First-principles data

[r2SCAN+U] Na2CeCoF8 (P2/m): V/N = 12.8 Å3/atom
[r2SCAN] ordered Y2Mg0.5Zn0.5Al (R-3m): C11 = 131 GPa, C12 = 35.6 GPa, C13 = 18.2 GPa, C33 = 149 GPa, C44 = 36.5 GPa, C14 = -18.1 GPa
[r2SCAN+rVV10] PSeCl (C2/m): heat of formation = -0.37 eV atom⁻¹
[r2SCAN] Cr3Al8 (C2/m): C46 = -9.1 GPa
[r2SCAN+rVV10] C15H13FO2 (P-1): hole mass 15° off [111] = 3.3 m_e, hole mass 22° off [1−11] = 4.6 m_e, hole band mass in a direction inclined at 6° to [100] = 31 m_e
[r2SCAN] Zr2AuB2 (Cmmm): reflectance at a wavelength of 450 nm = 43 %, reflectance at a wavelength of 550 nm = 40 %, reflectance at a wavelength of 633 nm = 43 %, reflectance at a wavelength of 650 nm = 44 %
[r2SCAN+rVV10] PuC10O2N2H10Cl4 (P-1): chlorine 3p occupation number per atom = 5.5, occupied Cl 3p band center relative to the valence band maximum = -1.21 eV
[HSE06] MnZr6Cl15 (Im-3m): computed min. direct gap = 0.82 eV